First-principles data

Compound & Space group & System & Theory & Remark & Result \\
\hline
Na2HgO2 (sodium mercury oxide) & #139 & fluorine on the oxygen site, optimal growth conditions for forming the defect & r2SCAN with HSE06 band edges & - & charge-state +1 formation energy (EF at the VB maximum) 0.05 eV; charge-state 0 formation energy (EF at the VB maximum) 1.55 eV; charge-state -1 formation energy (EF at the VB maximum) 3.89 eV \\
La2Ti3VO10 (lanthanum titanium vanadium oxide) & #119 & (001) surface plane, outermost layer O, subsurface La, O, O, Ti, O and V and, on the other side, outermost layer TiO2, subsurface O, La, O, O, Ti, O and V & DFT-r2SCAN & - & mean specific surface energy 1.32 J m⁻²; half the trace of the mean surface stress tensor (tensile positive) 1.8 N/m \\
GaAlF6 (gallium aluminum fluoride) & #148 & magnesium on the aluminum site, optimal growth conditions for forming the defect & r2SCAN with HSE06 band edges & further charges may be stable & defect formation energy with EF halfway between the VBM and CBM -0.21 eV \\
alpha-quartz-type GaAsO4 & - & neutral gallium vacancy, Ga-rich conditions & DFT-r2SCAN & - & E_f 10.42 eV \\